Simulation summary

Within r2SCAN+rVV10, a C atom (in C4HF6; bonded to 3 F and C) of reacted hexafluorobutadiene (turned into C4HF6 (with H from the slab, on Ru)) on Ru(0001), with a full layer of H in fcc hollows (coverage 0.99 per nm²) (remark: other products may be lower) is found to have a shortest C-F bond distance of 1.34 angstrom, a C-F bond length (max) of 1.35 angstrom, a length of the C–C bond of 1.52 angstrom and a vertical distance above the highest heavy atom of the adsorbate-free surface of 3.3 angstrom.